crystal & case & functional & remark & Zn 1s XPS binding energy shift (initial-state approximation) referenced to the mean of all Zn sites in the defect-free film [eV] & change in the atom's initial-state Zn 1s binding energy on introducing the defect [eV] \\
\hline
amorphous InGaZnO₄ (a-InGaZnO₄) & Zn atom (bonded to 5 O; 3.48 Å from the defect) at an O vacancy (charge 0; the missing O was bonded to 2 Ga and 1 Zn; nearest metals Ga at 2.3 Å, Zn at 2.7 Å, Ga at 3.1 Å, Ga at 3.2 Å and Zn at 3.5 Å) & DFT (r2SCAN) & not checked against measurements; a learned potential made the glass; includes a lasting rearrangement of the glass; with the core hole its sign may differ & -0.11 & -0.12 \\